{"compound": "MgCrAu6", "space_group": "P4/mmm", "method": "r²SCAN", "⟨V_Bader⟩(Mg) [Å3]": 5.6, "⟨V_Bader⟩(Cr) [Å3]": 11.5, "⟨V_Bader⟩(Au) [Å3]": 20.1}
{"compound": "rock salt SnTe", "space_group": "Fm-3m", "method": "r2SCAN+rVV10", "reflectivity at 450 nm [%]": 74, "reflectivity at 550 nm [%]": 72, "reflectivity at 633 nm [%]": 80, "reflectivity at 650 nm [%]": 79}